Computed values

* intermetallic Co13Pt3 [R3m]: r2SCAN ΔE_f -0.05 eV atom⁻¹
* MnAl2VS5 [P2/m]: r2SCAN ΔE_f -1.21 eV atom⁻¹
* strontium hafnium cobalt phosphide (SrHf2CoP4) [P21/m]: r²SCAN+rVV10 ΔE_f -1.13 eV atom⁻¹
* KSrMnRuO6 [F-43m]: r2SCAN ΔE_f -1.95 eV atom⁻¹
* YCo3Ag3 [P4/nmm]: r2SCAN ΔE_f -0.08 eV atom⁻¹
* ScTa2Os4IrB2 [P4/mbm]: r2SCAN ΔE_f -0.48 eV atom⁻¹
* zinc cobalt hafnium oxide (ZnCo2HfO6) [C2/m]: r²SCAN+U ΔE_f -1.88 eV atom⁻¹
* LiMg8Mn2ScV3O15 [Cm]: r²SCAN+U ΔE_f -2.74 eV atom⁻¹